DFT results

We ran HSE06 on Zn(Cu) in infinite-layer SrCuO₂ in P4/mmm (1 in 8) (remark: doubtful) and found that its substitution energy is -1.40 eV.
When Sn substituting for Sb in Sc2AsSb in P63/mmc (1 in 8) is calculated with r2SCAN, the substitution energy is 1.35 eV.
When Pd(Cu) in MgPtCuIn in F4̄3m (1 in 8) is calculated with MS-B86bl (remark: doubtful: it includes the strain energy of another functional's geometry), the substitution energy is -1.05 eV.
We ran LDA on W(Al) (4-fold site) in rhombohedral tetraaluminium tricarbide (1 in 28) (remark: doubtful: it includes the strain energy of another functional's geometry) and found that its substitution energy is 3.74 eV.
We ran r2SCAN+D3(BJ)-ATM on Bi substituting for Hf in HfAt4 in P-1 (1 in 6) (remark: doubtful: it includes the strain energy of another functional's geometry) and found that its substitution energy is 2.98 eV.
We ran r2SCAN on Cd(Al) in Ga₄AlAsSb₄ in R3m (1 in 4) and found that its substitution energy is 0.88 eV.
When Mn(Ir) in CuAu-type NbIr (1 in 16) is calculated with r2SCAN, the substitution energy is 1.19 eV.
When Se(Sb) (site 1 of 4) in Al₆NAsSb₄ in C2 (1 in 16) is calculated with PBEsol, the substitution energy is -1.36 eV.